MACE-MPA-0 (machine-learned potential) predicts that monoclinic W₂GeSi₃ in C2, no. 5 has an E_f of -0.16 eV per atom. DFT (PBEsol) predicts that CaMgSi2Ge in Pm has a highest zone-center phonon frequency of the computed cell of 394.7 1/cm and a CaMgSi₃–CaMgGe₃ mixing energy (Pmn21 endmembers as reference) of 12.20 meV per atom. MACE-MPA-0 (machine-learned potential) gives Rb2ZnCl2Br2 in I4/mmm an E_f of -1.61 eV per atom. PET-OMAD-S (machine-learned potential) gives Hg8Se5Te3 in P3m1 (remark: without LO-TO splitting) an ω_max(Γ) of 172 1/cm. DFT (PBEsol) gives tetragonal Sc₂MoGa₅ in I4mm, no. 107 a frequency of the lowest Γ-point optical mode (negative values denote imaginary frequencies) of 68.08 1/cm, a phonon resistivity ρ_ph perpendicular to c at T = 300 K of 65.81 uOhm cm, a phonon-induced electrical resistivity in the c direction at 300 K of 75.02 uOhm cm, an electron-phonon interaction constant lambda of 0.714 and an electronic mean free path at T = 300 K of 4.358 nm. M05-2X predicts that rhombohedral BaB₂HfO₆ in R3̄, no. 148 (under uniaxial strain of +2% in the [112̄0] direction, other dimensions fixed) has a calculated E_g (direct) of 9.717 eV. AM05 predicts that NbSi2C3 in I-4m2 has an E_f of 0.11 eV per atom. PBEsol+DMFT predicts that orthorhombic YCo in Cmcm, no. 63 (at the lattice parameters of YGe) has a highest long-lived on-site d-electron moment in the paramagnetic (PM) phase of 0.361 Bohr magnetons, a maximum equal-time d-shell moment of 1.504 Bohr magnetons and a quasiparticle mass renormalization of 1.516. hybrid DFT (HSE06) predicts that orthorhombic BaNiO₂ in Cmcm, no. 63 has a calculated E_g (direct) of 2.829 eV. SevenNet-l3i5 (machine-learned potential) predicts that Y6PO12 in R-3 has an E_f of -3.10 eV per atom. DFT (PBEsol) gives CdZn3S2Se2 in Amm2 (remark: doubtful) a mean high-frequency relative permittivity of 6.897 and a polarization-averaged long-wavelength refractive index of 2.626. DFT (r2SCAN) predicts that orthorhombic SrLaIr₄Ge₄ in Cmmm, no. 65 has a density of states within about 0.2 eV of the Fermi energy of 0.328 states/eV per atom, a G_H of 79.68 GPa, a Hill-averaged Young's modulus of 197.0 GPa, a ν (Hill average) of 0.236, a longitudinal sound speed in the polycrystalline material of 4.509 km s⁻¹ and an aggregate shear-wave velocity V_S of 2.650 km s⁻¹. r2SCAN+rVV10 gives monoclinic Ca₄SnPbTe₆ in C2/m, no. 12 (remark: doubtful: it includes the strain energy of another functional's geometry) a Ca₂SnTe₃–Ca₂PbTe₃ mixing energy (Immm endmembers as reference) of 0.199 meV per atom. mBEEF gives trigonal ZrTiMoN₃ in P312, no. 149 an E_f of -1.14 eV per atom. DFT (r2SCAN) predicts that perovskite KTaO₃ (under uniaxial strain of +2% in the [111] direction, other dimensions fixed) has a calculated bandgap of 2.54 eV. Measurements on KTaO3 (Pm-3m) find a band gap of 3.5 eV (n-type). DFT (r2SCAN) gives tetragonal ZrInAl₂ in I4̄m2, no. 119 a bulk resistivity × MFP, basal plane of 16.84 10⁻¹⁶ Ω m² and a ρλ figure of merit for c-axis transport of 17.43 10⁻¹⁶ Ω m².